Simulation summary

When IrP3O9 [P-1] is calculated with r2SCAN+SOC, the r2SCAN band gap with spin-orbit coupling is 2.62 eV.
We ran r2SCAN+SOC on CsNaAg₂Po₂ [#164] and found that its r2SCAN band gap with spin-orbit coupling is 0.00 eV.
We ran r2SCAN+SOC on Ag₄Hg₃Sn₂Se₉ [#1] and found that its r2SCAN band gap with spin-orbit coupling is 0.51 eV.
We ran r2SCAN+SOC on Na2Sc2TiSe6 [C2/m] and found that its r2SCAN band gap with spin-orbit coupling is 0.64 eV.
We ran r2SCAN+SOC on BaAgTeBr [#129] and found that its r2SCAN band gap with spin-orbit coupling is 1.01 eV.
We ran r2SCAN+SOC on TlCaBiI₆ [#149] and found that its r2SCAN band gap with spin-orbit coupling is 1.57 eV.
We ran r2SCAN+SOC on SrV₂O₆ [#12] and found that its r2SCAN band gap with spin-orbit coupling is 3.27 eV.
We ran r2SCAN+SOC on Rb₅Zr₄F₂₁ [#4] and found that its r2SCAN band gap with spin-orbit coupling is 6.68 eV.
We ran r2SCAN+SOC on CsCuZrTe₂S [#63] and found that its r2SCAN band gap with spin-orbit coupling is 0.00 eV.
We ran r2SCAN+SOC on CdZnO2 [Cm] and found that its r2SCAN band gap with spin-orbit coupling is 0.29 eV.
When TeSO4 [Ima2] is calculated with r2SCAN+SOC, the r2SCAN band gap with spin-orbit coupling is 3.32 eV.
When K₂Na₂SeS [#99] is calculated with r2SCAN+SOC, the r2SCAN band gap with spin-orbit coupling is 2.81 eV.